DFT results

formula, case, functional, force pulling the Si2HF3 fragment back toward the surface at 80.8 fs [eV/Å]
H-terminated Si(111) (one H per surface Si) after addition of 2.6 HF per nm², "recoil ejection of Si2HF3 from the surface, 15.97 eV center-of-mass recoil of Si2HF3 along the outward normal, with its Si atom 2.96 Å below the highest atom and 2 Si-Si bonds to the substrate, cell area 1.15 nm², T = 0 K, one trajectory", r²SCAN molecular dynamics, 0.82